Computed values

Formula  System  Theory  Remark  Result
the aqueous cleavage of the Si-N bond of Si(NH2)3-N(SiH3)2 (a cluster model of silicon nitride) by H2O2 (keeping its O-O bond)  3 further explicit waters, etchant at 1 mol/L  r2SCAN-D4/SMD//B3LYP-D4  this method missed its lab check  Gibbs free energy of the reactant complex relative to the separated reactants at 25 °C 4.1 kJ/mol; free energy of the product complex with respect to the isolated reactants at 25 °C -39.9 kJ/mol
Si(GeH3)2(OH)-SiH3/OH⁻ etch reaction (SiGe cluster model, Si-Si bond breaking, aqueous)  associative attack at 1 molar etchant, with 3 more water molecules included explicitly  LC-ωPBE-D3(BJ)/SMD//B3LYP-D4  this method missed its lab check  Gibbs free energy of the reactant complex relative to the separated reactants at 25 °C -10.9 kJ/mol; G_rel of the 1st TS (forming Si–O bond, 25 °C, zero at separated reactants) 51.4 kJ/mol; ΔG of the first intermediate (adduct) vs. separated reactants at 25 °C 18.4 kJ/mol; ΔG(TS2, Si–Si cleavage) vs. separated reactants at 25 °C 38.9 kJ/mol; ΔG(separated reactants → Int2) at 25 °C, with the bond cleaved and a new substituent on the central atom 25.8 kJ/mol; ΔG(TS3, H transfer) vs. separated reactants at 25 °C 23.7 kJ/mol
the aqueous oxidation of the Si-H bond of SiH2F-H by H2O2  3 further explicit waters, etchant at 1 mol/L, multistep oxidation  ωB97M-V/C-PCM//B3LYP-D4  this method missed its lab check  Gibbs free energy of the reactant complex relative to the separated reactants at 25 °C 25.2 kJ/mol; ΔG of the first intermediate (adduct) vs. separated reactants at 25 °C 16.6 kJ/mol; relative Gibbs energy of TS2 (2 H transfers, 25 °C, separated reactants = 0) 56.1 kJ/mol; G_rel of intermediate 2 (adduct, 25 °C, reference: reactants at infinite separation) 44.7 kJ/mol; Gibbs energy of the third transition state relative to the separated reactants (Si-O forms, H-O forms, Si-H breaks and O-O breaks, 25 °C) 101.4 kJ/mol; free energy of the product complex with respect to the isolated reactants at 25 °C -431.4 kJ/mol
the aqueous cleavage of the Si-Si bond of SiH2(OH)-Si(OH)3 (a cluster model of silicon) by OH⁻  3 further explicit waters, etchant at 1 mol/L, associative path  PBE0-D3(BJ)/SMD//B3LYP-D4  this method missed its lab check  Gibbs free energy of the reactant complex relative to the separated reactants at 25 °C -21.7 kJ/mol; Gibbs energy change at 25 °C on going from the separated reactants to transition state 1 (Si-O formation accompanied by 2 H transfers) 11.0 kJ/mol; ΔG of the first intermediate (adduct) vs. separated reactants at 25 °C 5.0 kJ/mol; ΔG(TS2, Si–Si cleavage) vs. separated reactants at 25 °C 40.7 kJ/mol; ΔG(separated reactants → Int2) at 25 °C, with the bond cleaved and a new substituent on the central atom 10.2 kJ/mol; ΔG(TS3, H transfer) vs. separated reactants at 25 °C 9.7 kJ/mol
wet chemical oxidation of the Si-Si bond in silicon (cluster model Si(OH)3-SiH3) by aqueous HO2⁻  stepwise oxidation, etchant concentration 1 mol/L, no extra explicit H2O  PBE0-D3(BJ)/SMD//B3LYP-D4  this method missed its lab check; with so few waters the separated reactants lie too high, so the etchant seems too reactive  Gibbs free energy of the reactant complex relative to the separated reactants at 25 °C -36.8 kJ/mol; ΔG at 25 °C from the separated reactants to the first transition state (Si–O bond formation with hydrogen transfer) 1.1 kJ/mol; Gibbs free energy change for forming the intermediate adduct from the separated reactants at 25 °C -29.3 kJ/mol; G_rel of TS2 (Si–O formation + Si–Si scission + O–O scission + H transfer, 25 °C, zero at isolated reactants) -16.6 kJ/mol; free energy of the product complex with respect to the isolated reactants at 25 °C -552.4 kJ/mol
wet-chemical scission of the organosilicate low-k model compound Si(CH3)(OH)2–OSiH3 at its Si–O bond by HF combined with HCl in aqueous medium  associative route in 1 M pre-associated etchant with 3 extra explicit solvent waters  PBE0-D3(BJ)/SMD//B3LYP-D4  this method missed its lab check  Gibbs free energy of the reactant complex relative to the separated reactants at 25 °C 8.6 kJ/mol; Gibbs energy change at 25 °C on going from the separated reactants to transition state 1 (Si-F formation accompanied by 2 H transfers) 64.7 kJ/mol; ΔG of the first intermediate (adduct) vs. separated reactants at 25 °C 33.2 kJ/mol; ΔG(separated reactants → TS2) at 25 °C (H transfer) 60.2 kJ/mol; G_rel of intermediate 2 (adduct, 25 °C, reference: reactants at infinite separation) 51.6 kJ/mol; Gibbs energy of the third activated complex (breaking of the Si-O bond and transfer of H) minus that of the separated reactants at 25 °C 58.9 kJ/mol
aqueous oxidation of the Si-Si bond of SiH2(OH)-Si(SiH3)(GeH3)2 (a cluster model of SiGe) by peracetic acid  multistep oxidation in 1 M etchant with 3 extra explicit solvent waters  PBE0-D3(BJ)/SMD//B3LYP-D4  this method missed its lab check  Gibbs free energy of the reactant complex relative to the separated reactants at 25 °C 18.7 kJ/mol; ΔG at 25 °C from the separated reactants to the first transition state (Si–O bond formation with hydrogen transfer) 79.7 kJ/mol; Gibbs free energy change for forming the intermediate adduct from the separated reactants at 25 °C 67.0 kJ/mol; TS2 free energy at 25 °C referenced to infinitely separated reactants (Si-O bond making, Si-Si and O-O bond breaking) 70.3 kJ/mol; free energy of the product complex with respect to the isolated reactants at 25 °C -468.9 kJ/mol
Si–N bond-breaking reaction between H2PO4⁻ and a cluster mimicking silicon nitride (Si(NHSiH3)2(OH)-NHSiH3) under aqueous conditions  associative attack at 1 molar etchant, with 3 more water molecules included explicitly  r2SCAN-D4/SMD//B3LYP-D4  this method missed its lab check  Gibbs free energy of the reactant complex relative to the separated reactants at 25 °C 7.6 kJ/mol; ΔG at 25 °C from the separated reactants to the first transition state (Si–O bond formation with hydrogen transfer) 45.9 kJ/mol; ΔG of the first intermediate (adduct) vs. separated reactants at 25 °C 29.5 kJ/mol; G_rel of intermediate 2 (adduct, 25 °C, reference: reactants at infinite separation) 15.9 kJ/mol; free energy of the second transition state (Si–N bond breaking) relative to the isolated reactants at 25 °C 23.4 kJ/mol; free energy of the product complex with respect to the isolated reactants at 25 °C -38.2 kJ/mol
aqueous-phase rupture of the Sn–O linkage by H3PO4 in a tin-oxo photoresist modeled as the cluster Sn(OH)3-OSn(OH)2CH3  3 additional explicit H₂O, etchant at 1 mol L⁻¹, path starting with binding of the new group at the metal center  LC-ωPBE-D3(BJ)/SMD//B3LYP-D4  this method missed its lab check; includes the metal's uptake of water; the metal may hold too few waters; forms with a further bridge, which can be much lower, were left out  Gibbs free energy of the reactant complex relative to the separated reactants at 25 °C -34.5 kJ/mol; G_rel of the 1st TS (forming Sn–O bond, 25 °C, zero at separated reactants) -25.1 kJ/mol; Gibbs energy with respect to the infinitely separated reactants of the intermediate with the bond intact and a new group other than water coordinated to the metal at 25 °C -86.9 kJ/mol; free energy of the product complex with respect to the isolated reactants at 25 °C -36.2 kJ/mol
the aqueous oxidation of the Si-Si bond of SiH(GeH3)(SiH3)-SiH3 (a cluster model of SiGe) by H2O2  3 further explicit waters, etchant at 1 mol/L, multistep oxidation  PBE0-D3(BJ)/SMD//B3LYP-D4  this method missed its lab check  Gibbs free energy of the reactant complex relative to the separated reactants at 25 °C 27.1 kJ/mol; Gibbs energy change at 25 °C on going from the separated reactants to transition state 1 (Si-O formation accompanied by 2 H transfers) 100.6 kJ/mol; free energy of the intermediate before bond cleavage with respect to the isolated reactants at 25 °C 99.5 kJ/mol; G_rel of TS2 (Si–O formation + Si–Si scission + O–O scission + H transfer, 25 °C, zero at isolated reactants) 119.9 kJ/mol; free energy of the product complex with respect to the isolated reactants at 25 °C -426.0 kJ/mol
splitting of the silicon–chlorine bond of SiH2(SiH3)–Cl (a cluster mimicking silicon etched with a halogen) by solvent water with assistance from HF  associative attack at 1 molar etchant, with 3 more water molecules included explicitly  LC-ωPBE-D3(BJ)/SMD//B3LYP-D4  this method missed its lab check  Gibbs free energy of the reactant complex relative to the separated reactants at 25 °C 29.4 kJ/mol; Gibbs free energy change for forming the intermediate adduct from the separated reactants at 25 °C 24.1 kJ/mol; ΔG‡ of the second TS (Si–Cl scission with H transfer, 25 °C) measured from the separated reactants 31.4 kJ/mol; free energy of the product complex with respect to the isolated reactants at 25 °C 15.0 kJ/mol
the aqueous cleavage of the Si-N bond of Si(NH2)2F-NHSiH3 (a cluster model of silicon nitride) by acetic acid  3 further explicit waters, etchant at 1 mol/L, associative path  PBE0-D3(BJ)/SMD//B3LYP-D4  this method missed its lab check  Gibbs free energy of the reactant complex relative to the separated reactants at 25 °C 17.4 kJ/mol; G_rel of the 1st TS (forming Si–O bond, 25 °C, zero at separated reactants) 32.0 kJ/mol; ΔG of the first intermediate (adduct) vs. separated reactants at 25 °C -1.2 kJ/mol; G_rel of intermediate 2 (adduct, 25 °C, reference: reactants at infinite separation) -22.8 kJ/mol; Gibbs energy ΔG of transition state 3 (involving 2 hydrogen transfers) at 25 °C referenced to the reactants at infinite separation -17.7 kJ/mol; relative free energy ΔG of the adduct INT3 at 25 °C with the separated reactants as reference -37.6 kJ/mol
Si–O bond cleavage in Si(OSiH3)2(OH)-OSiH3 (a cluster model of SiO2) by H2O2 in aqueous solution with the reagent's O–O bond left intact  associative attack at 1 molar etchant, with 3 more water molecules included explicitly  ωB97M-V/C-PCM//B3LYP-D4  this method missed its lab check  Gibbs free energy of the reactant complex relative to the separated reactants at 25 °C 25.5 kJ/mol; ΔG of the first intermediate (adduct) vs. separated reactants at 25 °C 81.4 kJ/mol; ΔG(separated reactants → TS2) at 25 °C (H transfer) 87.2 kJ/mol; G_rel of intermediate 2 (adduct, 25 °C, reference: reactants at infinite separation) 79.9 kJ/mol; free energy at 25 °C of the third activated complex (cleavage of the Si-O bond) with the separated reactants taken as zero 83.1 kJ/mol; free energy of the product complex with respect to the isolated reactants at 25 °C 45.0 kJ/mol
Si–O bond cleavage in Si(OH)3-OAl(OH)2(H2O) (aluminum silicate cluster model) by H3PO4 in aqueous solution  associative attack at 1 molar etchant, with 3 more water molecules included explicitly  LC-ωPBE-D3(BJ)/SMD//B3LYP-D4  this method missed its lab check; includes the metal's uptake of water; the metal may hold too few waters; forms with a further bridge, which can be much lower, were left out  Gibbs free energy of the reactant complex relative to the separated reactants at 25 °C -11.5 kJ/mol; Gibbs energy change at 25 °C on going from the separated reactants to transition state 1 (Si-O formation accompanied by 2 H transfers) 38.2 kJ/mol; ΔG of the first intermediate (adduct) vs. separated reactants at 25 °C 23.3 kJ/mol; ΔG(separated reactants → TS2) at 25 °C (H transfer) 36.7 kJ/mol; G_rel of intermediate 2 (adduct, 25 °C, reference: reactants at infinite separation) 30.0 kJ/mol; Gibbs free energy of the third transition state (Si–O cleavage with 2 H transfers) relative to the separated reactants at 25 °C 40.7 kJ/mol
aqueous cleavage of the Si-Si bond of Si(SiH3)(CH3)(OH)-SiH3 (a cluster model of silicon with carbon) by water  direct mechanism in pure water, no adduct, 3 extra explicit H2O  LC-ωPBE-D3(BJ)/SMD//B3LYP-D4  this method missed its lab check  Gibbs free energy of the reactant complex relative to the separated reactants at 25 °C 11.6 kJ/mol; free energy of the first transition state (Si–O bond formation, Si–Si bond breaking and hydrogen transfer) with respect to the isolated reactants at 25 °C 119.9 kJ/mol; ΔG(separated reactants → intermediate) at 25 °C, with the bond cleaved and a new substituent on the central atom 95.6 kJ/mol; free energy of the product complex with respect to the isolated reactants at 25 °C -78.3 kJ/mol
reaction of the OH⁻ anion with Si(OH)3–OSiH3 (model compound for SiO2) that cleaves the Si–O linkage in water  1 further explicit water, etchant at 1 mol/L, associative path  PBE0-D3(BJ)/SMD//B3LYP-D4  this method missed its lab check; with so few waters the separated reactants lie too high, so the etchant seems too reactive  Gibbs free energy of the reactant complex relative to the separated reactants at 25 °C -33.3 kJ/mol; ΔG at 25 °C from the separated reactants to the first transition state (Si–O bond formation with hydrogen transfer) 20.5 kJ/mol; Gibbs free energy change for forming the intermediate adduct from the separated reactants at 25 °C -18.7 kJ/mol; free energy of the second transition state (Si–O bond breaking) relative to the isolated reactants at 25 °C 3.1 kJ/mol; free energy of the product complex with respect to the isolated reactants at 25 °C -37.9 kJ/mol
the aqueous cleavage of the In-As bond of In(OH)2(H2O)-AsH2 (a cluster model of InAs) by H2SO4  3 further explicit waters, etchant at 1 mol/L, its parts already together, a path on which the metal first binds the new group  ωB97M-V/C-PCM//B3LYP-D4  this method missed its lab check; includes the metal's uptake of water; the metal may hold too few waters  Gibbs free energy of the reactant complex relative to the separated reactants at 25 °C -90.3 kJ/mol; ΔG of the first intermediate (bond unbroken, new non-aqua ligand on the metal) vs. separated reactants at 25 °C -114.8 kJ/mol; relative Gibbs energy of TS2 (2 H transfers, 25 °C, separated reactants = 0) -6.6 kJ/mol; Gibbs free energy of the second intermediate (bond intact, new non-water ligand on the metal) relative to the separated reactants at 25 °C -61.6 kJ/mol; ΔG(isolated reactants → TS3) at 25 °C with the In-O bond forming in TS3 -48.3 kJ/mol; free-energy change from the separated reactants to the third intermediate at 25 °C (scissile bond intact, incoming non-water group coordinated to the metal) -60.8 kJ/mol
aqueous-phase oxidation of GeH(GeH3)2-SiH3 (a model cluster for SiGe) with H2O2 at the Ge-Si bond  multistep oxidation in 1 M etchant with 3 extra explicit solvent waters  PBE0-D3(BJ)/SMD//B3LYP-D4  this method missed its lab check  Gibbs free energy of the reactant complex relative to the separated reactants at 25 °C 27.2 kJ/mol; Gibbs energy change at 25 °C on going from the separated reactants to transition state 1 (Si-O formation accompanied by 2 H transfers) 98.1 kJ/mol; free energy of the intermediate before bond cleavage with respect to the isolated reactants at 25 °C 93.1 kJ/mol; Gibbs energy of the second transition state relative to the separated reactants (Ge-O forms, Ge-Si breaks, O-O breaks and 2 H transfers, 25 °C) 114.6 kJ/mol; free energy of the product complex with respect to the isolated reactants at 25 °C -374.4 kJ/mol
reaction in which H2O2 oxidizes the Si–Ge bond of Si(OSiH3)3-GeH3, a molecular model of SiGe underneath its native oxide, in water  multistep oxidation in 1 M etchant with 3 extra explicit solvent waters  r2SCAN-D4/SMD//B3LYP-D4  this method missed its lab check  Gibbs free energy of the reactant complex relative to the separated reactants at 25 °C 29.9 kJ/mol; Gibbs free energy change for forming the intermediate adduct from the separated reactants at 25 °C 87.3 kJ/mol; Gibbs energy of the second transition state relative to the separated reactants (Ge-O forms, Si-Ge breaks, O-O breaks and 2 H transfers, 25 °C) 83.2 kJ/mol; free energy of the product complex with respect to the isolated reactants at 25 °C -439.6 kJ/mol
aqueous Al-O scission with NH3 as the etching species (Al(OH)2(H2O)-OAl(OH)2(H2O) cluster for Al2O3)  3 additional explicit H₂O, etchant at 1 mol L⁻¹, path starting with binding of the new group at the metal center  r2SCAN-D4/SMD//B3LYP-D4  this method missed its lab check; includes the metal's uptake of water; the metal may hold too few waters; forms with a further bridge, which can be much lower, were left out  Gibbs free energy of the reactant complex relative to the separated reactants at 25 °C -36.1 kJ/mol; G_rel of the 1st TS (forming Al–N bond, 25 °C, zero at separated reactants) 5.6 kJ/mol; Gibbs energy with respect to the infinitely separated reactants of the intermediate with the bond intact and a new group other than water coordinated to the metal at 25 °C -23.3 kJ/mol; free energy of the second transition state (Al–O bond breaking) relative to the isolated reactants at 25 °C 14.0 kJ/mol; free energy of the product complex with respect to the isolated reactants at 25 °C -0.1 kJ/mol
the aqueous cleavage of the Si-Cl bond of SiCl(OH)2-Cl by water (helped by HF)  3 further explicit waters, etchant at 1 mol/L, associative path  r2SCAN-D4/SMD//B3LYP-D4  this method missed its lab check  Gibbs free energy of the reactant complex relative to the separated reactants at 25 °C 8.0 kJ/mol; G_rel of the 1st TS (forming Si–O bond, 25 °C, zero at separated reactants) 46.5 kJ/mol; Gibbs free energy change for forming the intermediate adduct from the separated reactants at 25 °C 23.8 kJ/mol; relative Gibbs energy of TS2 at 25 °C (Si-Cl cleavage and 3 H transfers, separated reactants set to zero) 29.3 kJ/mol; free energy of the product complex with respect to the isolated reactants at 25 °C -24.5 kJ/mol
SiF3-OSiH3 + 2 HF reaction (aqueous, Si-O cleavage, SiO2 cluster model)  associative route in 1 M pre-associated etchant with 3 extra explicit solvent waters  PBE0-D3(BJ)/SMD//B3LYP-D4  this method missed its lab check  Gibbs free energy of the reactant complex relative to the separated reactants at 25 °C 26.0 kJ/mol; ΔG at 25 °C from the separated reactants to the first transition state (Si–F bond formation with hydrogen transfer) 30.3 kJ/mol; ΔG of the first intermediate (adduct) vs. separated reactants at 25 °C 13.6 kJ/mol; G_rel of TS2 (Si–F forming, 2 × H transfer, 25 °C, zero at isolated reactants) 39.5 kJ/mol; G_rel of intermediate 2 (adduct, 25 °C, reference: reactants at infinite separation) 3.5 kJ/mol; Gibbs energy of the third activated complex (breaking of the Si-O bond and transfer of H) minus that of the separated reactants at 25 °C 22.4 kJ/mol
the aqueous oxidation of the Si-Si bond of Si(OSiH3)(SiH3)2-SiH3 (a cluster model of silicon under its native oxide) by H2O2  3 further explicit waters, etchant at 1 mol/L, multistep oxidation  PBE0-D3(BJ)/SMD//B3LYP-D4  this method missed its lab check  Gibbs free energy of the reactant complex relative to the separated reactants at 25 °C 28.6 kJ/mol; Gibbs free energy change for forming the intermediate adduct from the separated reactants at 25 °C 84.6 kJ/mol; G_rel of TS2 (Si–O formation + Si–Si scission + O–O scission + H transfer, 25 °C, zero at isolated reactants) 93.7 kJ/mol; free energy of the product complex with respect to the isolated reactants at 25 °C -465.3 kJ/mol
reaction of the OH⁻ anion with Si(OH)3–OSi(OH)F2 (model compound for SiO2) that cleaves the Si–O linkage in water  associative attack at 1 molar etchant, with 3 more water molecules included explicitly  ωB97M-V/C-PCM//B3LYP-D4  this method missed its lab check  Gibbs free energy of the reactant complex relative to the separated reactants at 25 °C -57.8 kJ/mol; Gibbs energy change at 25 °C on going from the separated reactants to transition state 1 (Si-O formation accompanied by 2 H transfers) 15.7 kJ/mol; Gibbs free energy change for forming the intermediate adduct from the separated reactants at 25 °C -31.1 kJ/mol; free energy of the second transition state (Si–O bond breaking) relative to the isolated reactants at 25 °C -10.1 kJ/mol; free energy of the product complex with respect to the isolated reactants at 25 °C -47.7 kJ/mol
aqueous-phase reaction Si(GeH3)(SiH3)(OH)-SiH3 + F⁻ (Si–Si cleavage, SiGe cluster model)  associative attack at 1 molar etchant, with 3 more water molecules included explicitly  PBE0-D3(BJ)/SMD//B3LYP-D4  this method missed its lab check  Gibbs free energy of the reactant complex relative to the separated reactants at 25 °C 15.7 kJ/mol; G_rel of the 1st TS (forming Si–F bond, 25 °C, zero at separated reactants) 53.5 kJ/mol; ΔG of the first intermediate (adduct) vs. separated reactants at 25 °C 30.2 kJ/mol; ΔG(TS2, Si–Si cleavage) vs. separated reactants at 25 °C 73.5 kJ/mol; ΔG(separated reactants → Int2) at 25 °C, with the bond cleaved and a new substituent on the central atom 60.8 kJ/mol; free energy of the product complex with respect to the isolated reactants at 25 °C -38.0 kJ/mol
aqueous cleavage of the Si-N bond of Si(OSi(OH)3)(OH)2-NHSiH3 (a cluster model of nitride with silica on it) by water  microsolvated by 3 additional waters, in pure water, associative channel  ωB97M-V/C-PCM//B3LYP-D4  this method missed its lab check  Gibbs free energy of the reactant complex relative to the separated reactants at 25 °C -1.0 kJ/mol; G_rel of the 1st TS (forming Si–O bond, 25 °C, zero at separated reactants) 73.6 kJ/mol; ΔG of the first intermediate (adduct) vs. separated reactants at 25 °C 79.5 kJ/mol; G_rel of intermediate 2 (adduct, 25 °C, reference: reactants at infinite separation) 18.3 kJ/mol; free energy at 25 °C of the third activated complex (cleavage of the Si-N bond) with the separated reactants taken as zero 19.9 kJ/mol; free energy of the product complex with respect to the isolated reactants at 25 °C -26.7 kJ/mol
the aqueous cleavage of the Si-F bond of Si(SiH3)3-F (a cluster model of silicon after a halogen's etch) by NH3  3 further explicit waters, etchant at 1 mol/L, associative path  r2SCAN-D4/SMD//B3LYP-D4  this method missed its lab check  Gibbs free energy of the reactant complex relative to the separated reactants at 25 °C 27.1 kJ/mol; G_rel of the 1st TS (forming Si–N bond, 25 °C, zero at separated reactants) 51.8 kJ/mol; Gibbs free energy change for forming the intermediate adduct from the separated reactants at 25 °C 29.3 kJ/mol; free energy of the second transition state (Si–F bond breaking) relative to the isolated reactants at 25 °C 76.8 kJ/mol; free energy of the product complex with respect to the isolated reactants at 25 °C 54.9 kJ/mol
hydrolytic Si–O cleavage facilitated by aqueous F⁻ in a Si(OSiH3)2F-OSiH3 cluster representing SiO2  associative attack at 1 molar etchant, with 3 more water molecules included explicitly  LC-ωPBE-D3(BJ)/SMD//B3LYP-D4  this method missed its lab check  Gibbs free energy of the reactant complex relative to the separated reactants at 25 °C 24.0 kJ/mol; G_rel of the 1st TS (forming Si–O bond, 25 °C, zero at separated reactants) 52.3 kJ/mol; ΔG of the first intermediate (adduct) vs. separated reactants at 25 °C 38.9 kJ/mol; relative Gibbs energy of TS2 (2 H transfers, 25 °C, separated reactants = 0) 47.6 kJ/mol; G_rel of intermediate 2 (adduct, 25 °C, reference: reactants at infinite separation) 37.9 kJ/mol; Gibbs energy of the third activated complex (breaking of the Si-O bond and transfer of H) minus that of the separated reactants at 25 °C 47.4 kJ/mol
aqueous cleavage of the Si-C bond of SiF-CH2 at a corner of the cage Si4(CH2)6, whose other corners bear H (a cluster model of SiC) by HF2⁻  associative attack at 1 molar etchant, with 3 more water molecules included explicitly  ωB97M-V/C-PCM//B3LYP-D4  this method missed its lab check  Gibbs free energy of the reactant complex relative to the separated reactants at 25 °C 38.5 kJ/mol; G_rel of the 1st TS (forming Si–F bond, 25 °C, zero at separated reactants) 102.2 kJ/mol; Gibbs free energy change for forming the intermediate adduct from the separated reactants at 25 °C 97.6 kJ/mol; G_rel(TS2) at 25 °C (Si–C bond rupture and H transfer, separated reactants = 0) 164.9 kJ/mol; free energy of the product complex with respect to the isolated reactants at 25 °C -21.6 kJ/mol
aqueous reaction SiF2NH(SiH2NH)2 (ring cluster model of silicon nitride) + OH⁻ with Si–N cleavage at SiF2-NH  associative attack at 1 molar etchant, with 3 more water molecules included explicitly  r2SCAN-D4/SMD//B3LYP-D4  this method missed its lab check  Gibbs free energy of the reactant complex relative to the separated reactants at 25 °C 23.4 kJ/mol; G_rel of the 1st TS (forming Si–O bond, 25 °C, zero at separated reactants) 49.4 kJ/mol; ΔG of the first intermediate (adduct) vs. separated reactants at 25 °C -25.6 kJ/mol; ΔG(separated reactants → TS2) at 25 °C (H transfer) 2.2 kJ/mol; G_rel of intermediate 2 (adduct, 25 °C, reference: reactants at infinite separation) -0.1 kJ/mol; free energy of the product complex with respect to the isolated reactants at 25 °C -78.8 kJ/mol
aqueous cleavage of the Si-Si bond of SiH2-SiH2 in the ring SiH2(SiH2)3 (a cluster model of amorphous silicon) by F⁻  associative attack at 1 molar etchant, with 3 more water molecules included explicitly  ωB97M-V/C-PCM//B3LYP-D4  this method missed its lab check  Gibbs free energy of the reactant complex relative to the separated reactants at 25 °C 27.8 kJ/mol; G_rel of the 1st TS (forming Si–F bond, 25 °C, zero at separated reactants) 46.6 kJ/mol; ΔG of the first intermediate (adduct) vs. separated reactants at 25 °C 32.7 kJ/mol; ΔG(TS2, Si–Si cleavage) vs. separated reactants at 25 °C 34.9 kJ/mol; ΔG(separated reactants → Int2) at 25 °C, with the bond cleaved and a new substituent on the central atom 19.6 kJ/mol; Gibbs energy at 25 °C of the third reaction intermediate (bond broken, new group bonded to the center) minus that of the separated reactants 20.6 kJ/mol
the aqueous cleavage of the Ge-H bond of GeH(GeH3)2-H (a cluster model of germanium) by water  4 further explicit waters, in pure water, direct path with no adduct  LC-ωPBE-D3(BJ)/SMD//B3LYP-D4  this method missed its lab check  Gibbs free energy of the reactant complex relative to the separated reactants at 25 °C 20.2 kJ/mol; relative Gibbs free energy of the TS for Ge–O formation, Ge–H cleavage and 5 H transfers at 25 °C (separated reactants = 0) 189.7 kJ/mol; free energy of the product complex with respect to the isolated reactants at 25 °C 25.8 kJ/mol